| formula | space group | case | functional | result |
|---|---|---|---|---|
| Li₂CaPbCl₆ | R3, No. 146 | neutral Pb(Li) center (site 2 of 2), 30-site supercell, all Δμ = 0 relative to the elemental phases | PBEsol | formation energy 3.6 eV |
| RbPt₂Se₂S | C2/m, No. 12 | - | PBEsol | hole mass (harmonic mean over directions) 0.845 m_e; energy of mixing from RbPt2Se3 and RbPt2S3 in the R-3m structure 1.464 meV/atom |
| BaYPt₂ | P4/mmm, No. 123 | (110) slab, t_film = 7.5 Å | PBEsol | computed band gap 0.0 eV |
| Rb₂PoCl₆ | I4/m, No. 87 | - | PBEsol | elastic constant C33 14.36 GPa; elastic constant C44 2.57 GPa; Poisson's ratio (Hill average) 0.344; longitudinal speed of sound in a polycrystal 2.040 km/s; transverse speed of sound in a polycrystal 0.996 km/s; elastic Debye temperature 106.3 K |
| Ge₂Si | I4₁/amd, No. 141 | neutral v(Si) center, 30-atom cell, Ge-rich growth conditions | PET-OMAD-S (machine-learned potential) | formation energy 2.4 eV |
| CaMgY₂ | P4mm, No. 99 | Zr(Ca) center, site fraction 1/8 | SG4 | density of states within about 0.4 eV of the Fermi level 1.291 states/eV per atom |
| Mg5IrPd4 | P4/mmm | - | PBEsol | volume 15 Å³ per atom |
| Sr₂Ga₃ | Cmcm, No. 63 | - | PBEsol | lowest optical phonon at the zone centre (negative if imaginary) 48.75 cm⁻¹ |